PBEsol on HSE06 geometries run on m-zirconium oxide, Mg(Zr)–V(O) pair, charge +1, spin 1/2, on the O site with 3 Zr at a mean 2.09 Å, about C1 symmetry, nucleus: Zr with 7 O at 2.04 to 2.28 Å, 4.64 Å from the atom with the most spin (remark: this charge is never the stable one) finished: quadrupole coupling eQVzz/h of ⁹¹Zr = -24.3 MHz, net spin on the atom (in its Voronoi cell) = 0.002 electrons
DD-PBE0 on HSE06 geometries run on ordered Hf0.5Zr0.5O2 (Pc, monoclinic), point defect Mn(Hf), polar orthorhombic phase, Hf and Zr in alternate (001) planes, charge 0, spin 3/2, about C1 symmetry, nucleus: Zr with 7 O at 2.03 to 2.31 Å, 3.38 Å from the atom with the most spin (remark: not checked against measurements) finished: quadrupole coupling eQVzz/h of ⁹¹Zr = -26.5 MHz
HSE run on AlN (aluminium nitride), Zr(Al)–V(Al) pair, charge 0, spin 1, about Cs symmetry, nucleus: Zr with 5 N at 1.95 to 2.57 Å, part of the defect, 4.27 Å from the atom with the most spin (remark: the sign means little, as η is near 1) finished: quadrupole coupling eQVzz/h of ⁹¹Zr = -37.9 MHz, field-gradient asymmetry η = 0.97
HSE run on HfO2 (Pca21), Y on Hf's site next to Zr on Hf's site, charge +1, spin 1, about C1 symmetry, nucleus: Zr with 7 O at 2.03 to 2.26 Å, part of the defect, 4.37 Å from the atom with the most spin (remark: the electron may be partly the host's own) finished: quadrupole coupling eQVzz/h of ⁹¹Zr = -17.0 MHz, field-gradient asymmetry η = 0.86, net spin on the atom (in its Voronoi cell) = 0.000 electrons